Calculated properties

According to HSE06 hybrid DFT, Os2Sb2TeS in P-1 has an enthalpy of mixing ΔH_mix from the P21/c end members OsSbTe and OsSbS of 63.36 meV per atom.

At the HSE06 hybrid DFT level, Os4Sb4Te3S in P1 shows an enthalpy of mixing ΔH_mix from the P21/c end members OsSbTe and OsSbS of 46.21 meV per atom.